- Tl$_{2}$VCl$_{3}$F$_{3}$ (space group Fmm2): SCAN+rVV10 (remark: doubtful: it includes the strain energy of another functional's geometry) enthalpy of mixing ΔH$_{mix}$ from the Fm$\bar{3}$m end members Tl$_{2}$VF$_{6}$ and Tl$_{2}$VCl$_{6}$ -30.78 meV atom⁻¹